Calculated properties

Calculations on Y3HfRh4 in P4/mmm with r2SCAN meta-GGA yield an absorption cross section per unit volume of a small sphere in water from 400 to 700 nm of 22 μm²/μm³ and an absorption cross section per unit volume of a small sphere in water from 700 to 1350 nm of 6.7 μm²/μm³.
With r2SCAN+U, we obtain for K2CeAlSi4O12 in C2/c a b-axis electron effective mass of 18 m_e.
Calculations on Hf4SiC2As in P-6m2 with r2SCAN meta-GGA yield an orbital-resolved DOS at E_F for Hf 5d (eV⁻¹ per Hf atom) of 0.50, an orbital-resolved DOS at E_F for Si 3p (eV⁻¹ per Si atom) of 0.11, an orbital-resolved DOS at E_F for C 2p (eV⁻¹ per C atom) of 0.041, an orbital-resolved DOS at E_F for As 4s (eV⁻¹ per As atom) of 0.005 and an orbital-resolved DOS at E_F for As 4p (eV⁻¹ per As atom) of 0.21.
With r2SCAN meta-GGA, we obtain for YSc2Cu4Ge4 in Immm an interband ε_2 averaged over 800–2500 nm of 20.